Computed values

Q: What does DFT-PBEsol give for Mo3 S12 W1 (P1)?
A: The formation energy is -0.4 eV per atom.

Task: estimate the DFT (LDA) result for AgCa2Br5 (C2/c) (remark: doubtful: it includes the strain energy of another functional's geometry).
Answer: formation energy -1.9 eV per atom